First-principles data

1. Ti3AlN2 MAX phase: r²SCAN formation enthalpy -1.51 eV/atom
2. Sn2Mn3Cu3Li4O16 in Cm, no. 8: r2SCAN+U K0 153 GPa
3. ordered NiGe0.75Si0.25(001) surface in P2_1/m, no. 11: r²SCAN (remark: on (001), nearest to Ge and Ni) ΔE‡_diss(H2O*, r²SCAN) 1.07 eV, r2SCAN activation energy for H2O dissociation from the gas phase 0.55 eV, final-state energy for H2O dissociation onto adjacent sites (r2SCAN) -0.58 eV, DFT-r2SCAN transition-state energy for bond cleavage in H2O 0.554 eV
4. Sc2GeN in P6_3/mmc, no. 194: r2SCAN+rVV10 formation enthalpy -1.49 eV/atom